DFT results

bromine-passivated Si(100)-2×1 surface with a single Br on every dimer atom, Al atom (in CH3AlCl; bonded to C and Cl, and to Br of the surface) of reacted AlMe2Cl (split into CH3AlBrCl (with Br from the slab, with no bond to the surface) and CH3 (on Si)), at a coverage of 0.85/nm² by HSE06 ΔSCF on r2SCAN+rVV10 geometries (remark: not checked against measurements; other products may be lower) => Al 2p3/2 XPS chemical shift vs. gas-phase Al(CH3)2Cl (its Al bonded to 2 C and Cl) -0.86 eV
β-ZrF4(100) with one added ZrF4 unit, reaction Zr* + 4 F* + 4 Htfac(g) → Zr(tfac)4(g) + 4 HF(g) (tfac = trifluoroacetylacetonate) at the added Zr atom (originally bonded to 6 F), 1.54 nm² surface cell by r2SCAN+rVV10 (remark: this method missed its lab check on which materials etch) => overall reaction energy per removed atom 1.76 eV
CH3CH2OH adsorbed on the (0001) surface of ruthenium precovered with 1.3 cod per nm², 1.59 nm² cell, cod: 1,5-cyclooctadiene by optB88-vdW//rev-vdW-DF2 (remark: the same calculation in rev-vdW-DF2 missed its lab check on clean surfaces) => adsorption energy ΔE_ads (exothermic negative) -0.77 eV
hydroxylated monoclinic ZrO2 (-111) facet with 4.5 μ-OH groups per nm², surface O atom (bonded to H and Zr, and to Si of the adsorbate; 0.4 Å above the adsorbate-free surface's top heavy atom) beside intact adsorbed SiHCl3, at a coverage of 0.75/nm² by r2SCAN on r2SCAN+rVV10 geometries (remark: at best metastable, as a reacted form is lower; a bond of the surface opens) => ground-state partial charge on O from Bader analysis -1.46 e, Bader charge of O with the core hole (hole charge included) -0.90 e
Al3Nb (space group I4/mmm), D0₂₂, ideal tension in [100], relaxed transverse and shear stresses by r2SCAN meta-GGA (remark: past the first instability in r2SCAN) => ε_trans (⊥ load, ⊥ [010]) at ε_axial = +15% 0.0 %, ε_trans (⊥ load, ⊥ [010]) at ε_axial = +15.7% 0.2 %, ε_trans (⊥ load, ⊥ [010]) at ε_axial = +16.2% 0.4 %, ε_trans (⊥ load, ⊥ [010]) at ε_axial = +16.9% 0.7 %, ε_trans (⊥ load, ⊥ [010]) at ε_axial = +17.5% 1.5 %
4H-SiC (space group P63mc), B-Ge pair (B_C–Ge_Si), 4H polytype, charge +1, spin 1, on the hexagonal site of Si and the quasi-cubic site of C, about C1 symmetry, nucleus: Ge with 3 C at 1.94 to 1.96 Å and 1 B at 2.04 Å, part of the defect, 2.04 Å from the atom with the most spin by r2SCAN on HSE06 geometries (remark: the ground state is unsure; the isotropic part lacks core polarization) => isotropic component of the germanium-73 hyperfine tensor 4.40 MHz, ⁷³Ge dipolar hyperfine constant T (A∥ = a_iso + 2T) -3.91 MHz
S vacancy with added H near the interface of amorphous Al2O3 on monolayer MoS2, interface 1, 1.5 Å deep in the monolayer MoS2 by HSE06+D3(BJ) (remark: one site in one model; not checked against measurements) => energy of the passivation reaction with H2 molecules as the atom reservoir, Fermi level at the mid-gap of monolayer MoS2, exothermic < 0 -0.56 eV
α-cristobalite SiO2(101) with a single-silanol density of 4.9 nm⁻², band of the antisymmetric N-C stretch of CH3 bonded to N (mixed with the rock of CH3 bonded to N; 3 modes per cell) at the reacting site after the step Zr-O-H* + Hf(NMe2)4 → Zr-O-Hf(NMe2)3* + HNMe2 (earlier: ZrCl4 binds at O-H and loses Cl as HCl, then H2O replaces the grafted group's Cl with OH, releasing HCl (three times)), cell area 1.6 nm² by rev-vdW-DF2 (remark: the product may have lower forms) => d_avg of the bonds involved in the stretching mode 1.458 Å
amorphous ZrO2 on amorphous Al2O3, Zr atom (bonded to 6 O at 2.00 to 2.64 Å and 1 Al at 2.89 Å; 1.8 Å from the defect's centre; 0.3 Å into the amorphous ZrO2 from the interface) at an O vacancy (charge 0; 0.5 Å into the amorphous Al2O3 from the interface) in a stack by HSE06 ΔSCF (remark: atoms' shifts narrowly missed their lab check; one small model of the interface) => defect-induced shift in the Zr 3d binding energy of the same atom -0.89 eV
InP (space group F-43m), ordered alloy with S substituting for 1 of 8 P atoms, cell formula In8P7S, SG F-43m, charge 0, tensile axis [111], other σij = 0 by RPBE => σ_true at 1% tensile strain 0.68 GPa, σ_true at 2.5% tensile strain 1.70 GPa, σ_true at 5% tensile strain 3.46 GPa, σ_true at 7.5% tensile strain 5.10 GPa, σ_true at 10% tensile strain 6.43 GPa, σ_true at 11.2% tensile strain 6.81 GPa
AlAs (F-43m) with Cd on 3.12% of the Al sites (6.8×10²⁰ cm⁻³), periodic array of neutral dopants, at the undoped r2SCAN lattice, no spin-orbit coupling by r2SCAN meta-GGA (remark: not checked against measurements) => theoretical EC − EV of the undoped host 1.807 eV
hydroxylated monoclinic HfO2(-111), with 2.3 terminal OH and 2.3 bridging OH per nm², band of the torsion of OH bonded to Hf (mixed with the bend of OH bonded to Hf; motion of the slab's own bonds; one mode per cell) at the reacting site after the step O-H* + O-Hf(OH)3* → (O)2Hf(OH)2* + H2O (earlier: HfCl4 binds at O-H and loses Cl as HCl, then H2O replaces the grafted group's Cl with OH, releasing HCl (three times)), 1.3 nm² cell by GGA-PBEsol (remark: such values missed their lab check in r2SCAN+rVV10; the product may have lower forms; less sure, as it couples to atoms that were held) => harmonic frequency 296 cm⁻¹